Calculated properties

* C12H12CdCl2N2O2 (P-1): r²SCAN+rVV10 average QTAIM atomic volume of N 14.0 Å3, average QTAIM atomic volume of H 5.6 Å3, average QTAIM atomic volume of Cd 15.6 Å3, average QTAIM atomic volume of C 8.5 Å3, average QTAIM atomic volume of O 14.1 Å3, average QTAIM atomic volume of Cl 28.1 Å3
* IrSi2Zr (Cmcm), 193Ir Mössbauer spectrum: r²SCAN isomer shift (IS) at the Ir site relative to Ir metal 1.02 mm/s
* Pb4PoS3 (Amm2): HSE calculated Eg (direct) 0.78 eV, bandgap calculated with spin–orbit coupling (SOC) 0.00 eV
* Cu2NiO2 (C2/c): r²SCAN highest spin moment in any atom-centred sphere 1.47 Bohr magnetons
* Zr2N (I41/amd): r²SCAN volume 16.4 Å³/atom
* IrLiSbSc (F-43m): r²SCAN Ir–Sb nearest-neighbor distance 2.78 Å, Li–Sc nearest-neighbor distance 2.78 Å, Sc–Ir nearest-neighbor distance 2.78 Å
* Cl12Mn5Sn (C2/m): r²SCAN+U+rVV10 average QTAIM atomic volume of Mn 11.4 Å3, average QTAIM atomic volume of Sn 21.2 Å3, average QTAIM atomic volume of Cl 29.2 Å3
* CuMg2O6W (P21/c): r²SCAN bulk modulus B 129 GPa
* FeGaRh2 (Fm-3m): r²SCAN real part of the relative permittivity at 633 nm 14, imaginary part of the dielectric function at 633 nm 25
* Ge4Pt2Rh (R-3m): r²SCAN R(450 nm) 51 %, R(550 nm) 48 %, R(633 nm) 52 %, R(650 nm) 55 %
* FO12Sr5V3 (P63/m): r²SCAN effective mass of electrons 17.00 m_0
* YCoO3 (Pnma): r²SCAN+U n-type DOS effective mass 3.0 m_0, effective density of states at the conduction band edge at 300 K 1.3e+20 cm^-3, CB1–CB2 separation 0.00 eV, effective mass (holes) 6.2 m_0, hole density-of-states effective mass 19 m_0, VB effective density of states at 300 K 2.1e+21 cm^-3